Formula	Space group	System	Method	Result
TiPt3S3Se5	P3m1	-	rVV10	elastic constant C33 35.68 GPa; elastic constant C44 20.60 GPa; Poisson's ratio from the Hill-averaged bulk and shear moduli 0.252
Ba6IrO	P-31m	-	hybrid DFT (HSE06)	elastic constant C33 46.73 GPa; elastic constant C44 2.63 GPa; Poisson's ratio from the Hill-averaged bulk and shear moduli 0.348; isotropic aggregate VP 2.035 km s⁻¹; aggregate shear-wave velocity VS 0.982 km s⁻¹; Debye temperature from elastic wave velocities 90.11 K
ordered Sc4.5In1.5N	P-3m1	-	DFT-PBEsol	elastic constant C33 186.0 GPa; elastic constant C44 55.91 GPa; Poisson's ratio from the Hill-averaged bulk and shear moduli 0.221; isotropic aggregate VP 5.948 km s⁻¹; aggregate shear-wave velocity VS 3.558 km s⁻¹; Debye temperature from elastic wave velocities 441.3 K
Ca3AsClBr2	P4/mmm	-	DFT (r2SCAN)	elastic constant C33 89.17 GPa; elastic constant C44 19.36 GPa; Poisson's ratio from the Hill-averaged bulk and shear moduli 0.225; isotropic aggregate VP 4.816 km s⁻¹; aggregate shear-wave velocity VS 2.868 km s⁻¹; Debye temperature from elastic wave velocities 307.9 K
SrAuAs	P-6m2	-	hybrid DFT (HSE06)	elastic constant C33 88.48 GPa; elastic constant C44 22.95 GPa; Poisson's ratio from the Hill-averaged bulk and shear moduli 0.272; isotropic aggregate VP 3.619 km s⁻¹; aggregate shear-wave velocity VS 2.024 km s⁻¹; Debye temperature from elastic wave velocities 229.1 K
ordered HfS1.5Te0.5	P3m1	at the lattice parameters of Pt2S3Te	rVV10	elastic constant C33 169.5 GPa; elastic constant C44 60.53 GPa; Poisson's ratio from the Hill-averaged bulk and shear moduli 0.323
CaMgPH	R-3m	-	DFT (r2SCAN)	elastic constant C33 85.87 GPa; elastic constant C44 45.25 GPa; Poisson's ratio from the Hill-averaged bulk and shear moduli 0.200; isotropic aggregate VP 7.138 km s⁻¹; aggregate shear-wave velocity VS 4.372 km s⁻¹; Debye temperature from elastic wave velocities 542.9 K
ZrPt2Se3Te3	P3m1	-	rVV10	elastic constant C33 45.30 GPa; elastic constant C44 22.44 GPa; Poisson's ratio from the Hill-averaged bulk and shear moduli 0.258